When WVS2Te2 [P-6m2] (spins ferromagnetic) is calculated with DFT-LDA, the near-Fermi-level density of states (DOS, window half-width ≈ 0.4 eV) is 0.682 states/eV per atom, the spin polarization near E_F is -7.37 % and the highest spin moment of any atom is 0.335 μ_B. When trigonal AlB5N6 [P3m1, trigonal] ((10-10) plane strained biaxially by -3.6%) is calculated with PBE0@PBE, the calculated band gap is 5.44 eV. We ran PET-OMat-S (machine-learned potential) on tetragonal TaTiRu2 [P4/mmm, tetragonal] and found that its single-crystal elastic constant C44 is 82.33 GPa, its Poisson's ratio (Hill) is 0.359, its aggregate compressional wave velocity V_P is 5.234 km s⁻¹, its transverse sound velocity v_t of the polycrystalline aggregate is 2.455 km s⁻¹ and its elastic Debye temperature θ_D is 331.3 K. We ran r²SCAN on MgCo2BiO6 [R3] (at 8 GPa) and found that its cell parameter a is 5.134 Å, its lattice parameter c is 12.71 Å, its density ρ is 7.677 g/cm3, its average nearest-neighbor distance ⟨d_NN⟩ is 1.928 Å, its d_min(Bi–first shell) is 2.177 Å and its maximum distance from Bi to its first-shell neighbors is 2.329 Å. We ran MACE-MPA-0 (machine-learned potential) on Lu5FeAg4 [P4/mmm] and found that its single-crystal elastic constant C44 is 32.66 GPa, its Poisson's ratio (Hill) is 0.290, its aggregate compressional wave velocity V_P is 3.258 km s⁻¹, its transverse sound velocity v_t of the polycrystalline aggregate is 1.770 km s⁻¹ and its elastic Debye temperature θ_D is 210.0 K. We ran PET-OMat-S (machine-learned potential) on tetragonal MgZr2Mo [P4/mmm, tetragonal] and found that its V/N is 20.8 A^3/atom. When tetragonal CrNi6As [P4/mmm, tetragonal] is calculated with MACE-MPA-0 (machine-learned potential), the G_H is 73.07 GPa, the Young's modulus (Voigt–Reuss–Hill average) is 194.1 GPa, the single-crystal elastic constant C11 is 268.0 GPa, the single-crystal elastic constant C12 is 148.9 GPa, the single-crystal elastic constant C13 is 152.3 GPa and the single-crystal elastic constant C33 is 252.8 GPa. When cubic Ca2FeMoO6 [Fm-3m, cubic] is calculated with LAK (remark: doubtful: it includes the strain energy of another functional's geometry), the E_form is -2.41 eV/atom. We ran MACE-MPA-0 (machine-learned potential) on rhombohedral AuCuO2 [R-3m, rhombohedral] and found that its E_form is -0.18 eV/atom. We ran OFR2 on NiSn2P3 [Cm] and found that its R(589 nm) is 44.38 %, its real part of the complex refractive index at 589 nm is 3.499, its k at 589 nm is 2.219, its real part of the complex refractive index at 193 nm is 1.205 and its k at 193 nm is 2.271. When tetragonal Pb2SnZnTe4 [P4/mmm, tetragonal] is calculated with r²SCAN, the near-Fermi-level density of states (DOS, window half-width ≈ 0.2 eV) is 0.146 states/eV per atom. We ran GGA-PBEsol on tetragonal CsLi3S2 [P-4m2, tetragonal] and found that its electron band mass is 0.38 m_e. When tetragonal Ta5Au3 [P4/mmm, tetragonal] (at the lattice parameters of Zr5Au3) is calculated with HSE, the near-Fermi-level density of states (DOS, window half-width ≈ 0.2 eV) is 0.955 states/eV per atom. We ran vdW-DF3-opt1 on orthorhombic Cu3AsS2Se2 [Fmm2, orthorhombic] (+2.4% (100) biaxial strain, out-of-plane dimension fixed) and found that its near-Fermi-level density of states (DOS, window half-width ≈ 0.2 eV) is 0.313 states/eV per atom. We ran r²SCAN on trigonal CsScCdF6 [P312, trigonal] and found that its E_form is -3.39 eV/atom. When monoclinic Y2TaNbN4O2 [Pm, monoclinic] is calculated with DFT-LDA, the calculated direct band gap is 2.375 eV.